MoN (P63/mmc), neutral O interstitial, under -0.8% of biaxial strain in the (0001) plane, 32-atom cell, Mo-rich by r2SCAN -> formation energy 3.04 eV
Nb2SSe3 (P3m1), neutral B interstitial, 24-atom cell, from the pure elements by LDA (remark: doubtful: it includes the strain energy of another functional's geometry) -> formation energy 0.34 eV